Simulation summary

compound	symmetry	case	theory	remark	substitution energy E_sub [eV]
SrRh2B2 (strontium rhodium boride)	Fddd	barium-on-strontium substitution, 1 in every 8 substituted	HSE06 hybrid DFT	-	0.64
Mg2Pb4S3Se3	P1	antimony-on-sulfur substitution (site 2 of 3), 1 in every 6 substituted	r2SCAN meta-GGA	-	2.33
H6AlO4I	C2/c	tin-on-aluminum substitution, 1 in every 4 substituted	r2SCAN meta-GGA	-	6.06
intermetallic TiGa6	P63/mmc	scandium-on-titanium substitution, 1 in every 6 substituted	r2SCAN+D3(BJ)-ATM	doubtful: it includes the strain energy of another functional's geometry	-0.39
BaCrS2 (barium chromium sulfide)	P4/nmm	yttrium-on-barium substitution, 1 in every 8 substituted	PET-OMat-S (machine-learned potential)	-	0.94
MgLa2Ir3Ge4	P-4m2	In substituting for Mg, 1 in 4	GGA-PBEsol	-	0.41
β-Y2Si2O7	-	copper-on-silicon substitution, 1 in every 6 substituted	HSE06 hybrid DFT	-	11.31
intermetallic WCrCo2	P4/mmm	tantalum-on-tungsten substitution, 1 in every 8 substituted	rev-vdW-DF2	doubtful: it includes the strain energy of another functional's geometry	-0.37
Ta2WAlC2 (tantalum tungsten aluminum carbide)	P3m1	zirconium-on-tantalum substitution (site 3 of 4), 1 in every 16 substituted	GGA-PBEsol	doubtful: the cells may differ in a second way, such as a distortion that only some of them made, so their differences needn't come from the stated change	-0.54
intermetallic Pt5In	P-62m	iron-on-platinum substitution (next to 2 In and 10 Pt), 1 in every 30 substituted	SevenNet-0 (machine-learned potential)	-	-0.11
CoNiAs (cobalt nickel arsenide)	F-43m	manganese-on-cobalt substitution, 1 in every 8 substituted	SevenNet-0 (machine-learned potential)	-	0.01
Ba2Nb5O9 (barium niobium oxide)	P4/mmm	lead-on-niobium substitution (5-fold site), 1 in every 10 substituted	GGA-PBEsol	-	5.38
SrIn2O4 (strontium indium oxide)	Fd-3m	sulfur-on-oxygen substitution, 1 in every 16 substituted	HSE06 hybrid DFT	doubtful: it includes the strain energy of another functional's geometry	2.14
Li4CuBr5 (lithium copper bromide)	R3m	chlorine-on-bromine substitution (site 3 of 5), 1 in every 15 substituted	MACE-MPA-0+D3(BJ) (machine-learned potential)	-	-0.18
τ-MnAl	P4/mmm	zirconium-on-aluminum substitution, 1 in every 16 substituted	GGA-PBEsol	-	0.61
AgCu2PS4	Pmn21	cadmium-on-silver substitution, 1 in every 4 substituted	GGA-PBEsol	-	0.54
Zr3TiVGe3	P-31m	As substituting for Ge, 1 in 12	HSE06 hybrid DFT	-	-0.64
NaBa3Ru2O9	P-3m1	Ca substituting for Ba (site 1 of 2), 1 in 6	r2SCAN meta-GGA	-	0.68
Sc7P3 (scandium phosphide)	P63mc	niobium-on-scandium substitution (site 1 of 3), 1 in every 28 substituted	HSE06 hybrid DFT	-	-0.02
WAlC2	P3m1	B substituting for C (next to 1 Al and 3 W), 1 in 18	GGA-PBEsol	-	0.54
Hf4NbC5	R-3m	P substituting for C (site 3 of 3), 1 in 20	SevenNet-0 (machine-learned potential)	-	0.22
defect chalcopyrite ZnGa2Se4	I-4	Bi substituting for Zn, 1 in 5	BEEF-vdW	doubtful: it includes the strain energy of another functional's geometry	2.60
Cu2HgSnTe4	I-42m	Na substituting for Hg, 1 in 4	WC	doubtful: it includes the strain energy of another functional's geometry	-0.54
Cd2In3AlO8 (cadmium indium aluminum oxide)	R-3m	germanium-on-indium substitution, 1 in every 6 substituted	r2SCAN meta-GGA	-	0.90
BaAu2Sn	P63/mmc	Pb substituting for Sn, 1 in 8	HSE06 hybrid DFT	-	0.38
double perovskite Ba2CdWO6	-	mercury-on-cadmium substitution, 1 in every 4 substituted	r2SCAN meta-GGA	-	2.56
Na4MgGe2Se6	C2	calcium-on-sodium substitution (site 4 of 4), 1 in every 8 substituted	BLYP	doubtful: it includes the strain energy of another functional's geometry	-1.15
chalcopyrite CuBS2	-	platinum-on-boron substitution, 1 in every 8 substituted	r2SCAN+rVV10	-	2.01
Mo3GaSe3 (molybdenum gallium selenide)	P63/m	aluminum-on-gallium substitution, 1 in every 4 substituted	DFT-LDA	doubtful: it includes the strain energy of another functional's geometry	0.48
Sn4Si4C3Ge5	P1	bismuth-on-germanium substitution (site 1 of 5), 1 in every 10 substituted	r2SCAN meta-GGA	doubtful: it includes the strain energy of another functional's geometry	1.74
GaS	R-3m	Ta substituting for Ga, 1 in 14	r2SCAN+D3(BJ)	-	2.25
L12 AuCu3	Pm-3m	In substituting for Cu, 1 in 24	GGA-PBEsol	-	0.12